First-principles data

When the (010) face of Bi$_{2}$Mn$_{2}$Ca [P2$_{1}$/m] (film thickness 8.1 Å) is calculated with DFT (r2SCAN) (remark: not the ground state), the magnetic moment per atom is 1.61 μB/atom. We ran r²SCAN+D3(BJ)-ATM on a sheet of VHfS$_{2}$Se$_{2}$ [Cm] (1 ML) and found that its magnetic moment per atom is 0.19 μB/atom. When the (100) face of NiPdPtCo [I$\bar{4}$m2] (film thickness 7.5 Å) is calculated with DFT (r2SCAN), the magnetic moment per atom is 0.98 μB/atom. We ran DFT-LDA on Ni$_{5}$Rh$_{2}$Ir [I4/mmm] and found that its magnetic moment per atom is 0.38 μB/atom.